First-principles data

| compound | functional | result |
|---|---|---|
| Sn (100) on CaWO4 (001) (scheelite structure) | r²SCAN+rVV10 with HSE06 band edges | n-type SBH 1.25 eV |
| Zr (10-10) on top of CsPbF3 (100) | r²SCAN+rVV10 | shortest distance across the interface 1.99 Å; interface dipole potential 0.11 eV |